First-principles data

formula, space group, system, theory, surface energy [J/m2]
La2O6RhZn(11-3) surface, P21/c, O termination above 3 O, DFT-r2SCAN, 1.26
C14H13AgBF4N5(010) surface, P-1, "H (out of HF) termination above F, F (out of HF) and H", r2SCAN+rVV10, 0.15